According to r2SCAN+rVV10, the removal of one surface atom as GeCl4(g) on initially bare Si0.5Ge0.5(100), with buckled dimers (p(2×2)), after adsorbing 3.3 HCl per nm² (1.23 nm² cell) (remark: not checked against measurements; an upper bound; one random arrangement of the alloy) has an E_rem, lowest value among the sites found, any ligands sourced from the surface of 8.05 eV.
At the rev-vdW-DF2//r2SCAN+rVV10 level, the removal of one surface atom as Cu(g) on initially bare Cu(100), after adsorbing 15.8 H per nm² (1.01 nm² cell) (remark: not checked against measurements; a rebuilt layer, which a real surface needn't reach; an upper bound) shows an E_rem, lowest value among the sites found, any ligands sourced from the surface of 3.41 eV.
According to r2SCAN+rVV10, the removal of one surface atom as HfBr4(g) on initially bare monoclinic HfO2(-111), after replacing 5.3 O per nm² by 2 Br each (1.31 nm² cell) (remark: not checked against measurements; a rebuilt layer, which a real surface needn't reach; an upper bound) has an E_rem, lowest value among the sites found, any ligands sourced from the surface of 2.73 eV.
According to RPBE//r2SCAN+rVV10, the removal of one surface atom as H2O(g) on HF-dosed SiO2 (101) surface (α-cristobalite, initially 4.9 ≡Si-OH per nm², all single silanols) after adsorption of 1.2 HF per nm² (1.63 nm² cell) (remark: not checked against measurements; an upper bound) has an E_rem, lowest value among the sites found, any ligands sourced from the surface of 0.38 eV.
At the r2SCAN+rVV10 level, the removal of one surface atom as SiF4(g) on Si(100) slab with HF uptake of 3.4 molecules per square nanometre, built from the bare p(2×2) surface with buckled dimers (1.18 nm² cell) (remark: not checked against measurements; an upper bound) shows an E_rem, lowest value among the sites found, any ligands sourced from the surface of 5.01 eV.
According to rev-vdW-DF2//r2SCAN+rVV10, the removal of one surface atom as AlBr(g) on Al(111) + 4.8 Br/nm² (adsorbed on the bare surface) (0.83 nm² cell) (remark: not checked against measurements; a rebuilt layer, which a real surface needn't reach; an upper bound) has an E_rem, lowest value among the sites found, any ligands sourced from the surface of 1.89 eV.
At the rev-vdW-DF2//r2SCAN+rVV10 level, the removal of one surface atom as GeO(g) on bare buckled-dimer Ge(100), p(2×2) cell, following oxygen adsorption to 9.4 × 10¹⁴ cm⁻² (1.28 nm² cell) (remark: not checked against measurements; a rebuilt layer, which a real surface needn't reach; an upper bound) shows an E_rem, lowest value among the sites found, any ligands sourced from the surface of 2.94 eV.
According to rev-vdW-DF2//r2SCAN+rVV10, the removal of one surface atom as AlF3(g) on surface obtained from bare a-Al2O3 by exchanging 7.2 O per nm² for 2 F apiece (1.11 nm² cell) (remark: not checked against measurements; a rebuilt layer, which a real surface needn't reach; an upper bound; one patch of a glass that a learned potential made; the slab may be too thin) has an E_rem, lowest value among the sites found, any ligands sourced from the surface of 4.79 eV.
According to HSE06//r2SCAN+rVV10, the removal of one surface atom as AlCl3(g) on AlN(10-10), with one OH on each top Al and one H on each top N, after replacing 4.3 OH per nm² by Cl (0.93 nm² cell) (remark: not checked against measurements; an upper bound; the starting surface has a lower form) has an E_rem, lowest value among the sites found, any ligands sourced from the surface of 5.95 eV.
According to RPBE//r2SCAN+rVV10, the removal of one surface atom as IrF4(g) on Ir(111) + 23.6 F/nm² (adsorbed on the bare surface) (0.76 nm² cell) (remark: not checked against measurements; a rebuilt layer, which a real surface needn't reach; an upper bound) has an E_rem, lowest value among the sites found, any ligands sourced from the surface of -0.15 eV.